Simulation summary

Crystal  Symmetry  Theory  Result
BaLa2Ni  R3m  r2SCAN meta-GGA  density of states N(E) averaged over approximately E_F ± 0.2 eV 1.271 states/eV per atom; Fermi-surface average of v_F 1.909 10⁵ m/s
ScLa2Ge2  Immm  DFT (PBEsol)  density of states N(E) averaged over approximately E_F ± 0.2 eV 0.955 states/eV per atom; shear modulus (VRH average) 41.47 GPa; Young's modulus (Voigt–Reuss–Hill average) 103.2 GPa; directionally averaged bare plasma frequency 2.706 eV; mean ρ_0 × λ over crystal directions 20.91 10⁻¹⁶ Ω m²; Hill-averaged Poisson ratio 0.245